Computed values

crystal & symmetry & experimental value & method & result \\
\hline
FePd$_{3}$Zn$_{2}$ & P4/mmm & - & r²SCAN & maximum local spin magnetic moment μ$_{spin}$ within a sphere 3.36 μ_B \\
CrInRh$_{2}$ & I4/mmm & - & r²SCAN & maximum local spin magnetic moment μ$_{spin}$ within a sphere 3.06 μ_B \\
quadruple perovskite Cu$_{3}$Fe$_{4}$O$_{12}$Sr & Im$\bar{3}$ & - & r²SCAN+U & maximum local spin magnetic moment μ$_{spin}$ within a sphere 3.85 μ_B; energy difference E$_{non}$-AM − E$_{AM}$ between the most stable non-altermagnetic and altermagnetic orders -2.5 meV per magnetic atom \\
HfMn$_{9}$W$_{2}$ & R$\bar{3}$m & - & r²SCAN & maximum local spin magnetic moment μ$_{spin}$ within a sphere 3.02 μ_B \\
Au$_{3}$V$_{2}$ & P4/nmm & - & r²SCAN & maximum local spin magnetic moment μ$_{spin}$ within a sphere 2.15 μ_B \\
Li$_{2}$NiP$_{2}$S$_{6}$ & P312 & - & r²SCAN & maximum local spin magnetic moment μ$_{spin}$ within a sphere 1.44 μ_B \\
NaCmSe2 & R-3m & - & r²SCAN+rVV10 & maximum local spin magnetic moment μ$_{spin}$ within a sphere 6.75 μ_B \\
Bi$_{2}$CuMnO$_{6}$ & C2/m & - & r²SCAN+U & maximum local spin magnetic moment μ$_{spin}$ within a sphere 2.60 μ_B \\
CuF$_{2}$·2H$_{2}$O & C2/m & ordered moment = 0.8 μB (for Cu, neutron diffraction) & r²SCAN+U+rVV10 & maximum local spin magnetic moment μ$_{spin}$ within a sphere 0.80 μ_B \\
Co$_{5}$Ga$_{4}$Mg & P4/mmm & - & r²SCAN & maximum local spin magnetic moment μ$_{spin}$ within a sphere 1.05 μ_B \\
K3MnO3 & P21/c & - & r²SCAN+U & maximum local spin magnetic moment μ$_{spin}$ within a sphere 3.11 μ_B; energy difference E$_{non}$-AM − E$_{AM}$ between the most stable non-altermagnetic and altermagnetic orders -24 meV per magnetic atom \\
Cs$_{2}$CuF$_{5}$ & P4/mmm & - & r²SCAN & maximum local spin magnetic moment μ$_{spin}$ within a sphere 1.15 μ_B \\